Computed values

crystal; symmetry; functional; remark; energy of mixing from Au8CuSn2 and Ag8CuSn2 in the C2/m structure [meV/atom]
Ag5Au3CuSn2; Cm; PBEsol; doubtful: the cell and its end members may not have kept one structure; 16.75
AgAu7CuSn2; Cm; PBEsol; doubtful: the cell and its end members may not have kept one structure; -9.454